Calculated properties

According to PET-OMat-S (machine-learned potential), a cadmium dopant on a zinc site in ZnMg2Sb2 (P3m1) (substituted fraction x = 1/9) has a substitution energy E_sub of -0.03 eV.

At the WC level, rock-salt InSe shows an electronic DOS in a window of about ±0.4 eV centered on the Fermi energy of 0.433 states/eV per atom.

According to HSE06 hybrid DFT, a neutral missing magnesium atom in ZnPdZrMg (F-43m) (supercell size: 32 atoms, reference: pure elements) (remark: doubtful: it includes the strain energy of another functional's geometry) has an E_form of 2.61 eV.

At the DFT-LDA level, Cd2HgZn2S5 (Cm) shows an electron effective mass m* of 0.08 m0.

At the DFT (PBEsol) level, a neutral Cu interstitial in Gd6BiO12 (R-3) (38-atom cell) shows an electronic DOS in a window of about ±0.4 eV centered on the Fermi energy of 0.080 states/eV per atom, a near-EF spin polarization of 83.50 %, a net magnetic moment of the simulation cell (spin only) of 83 μB and a largest local spin magnetic moment μ_spin of 6.840 μB.

According to r2SCAN meta-GGA, a neutral O interstitial in ZnMnAsO (P4/nmm) (32-atom cell) has an electronic DOS in a window of about ±0.4 eV centered on the Fermi energy of 0.325 states/eV per atom, a near-EF spin polarization of 9.32 % and a largest local spin magnetic moment μ_spin of 4.120 μB.

According to r2SCAN meta-GGA, Mo3V2 (10-11) (R-3m) (3.6 Å thick film) has an electron work function of 3.77 eV.

According to r2SCAN meta-GGA, a copper dopant on a titanium site (15-fold site) in Ti5Ge3 (P6_3/mcm) (substituted fraction x = 1/20) has an electronic DOS in a window of about ±0.4 eV centered on the Fermi energy of 0.654 states/eV per atom.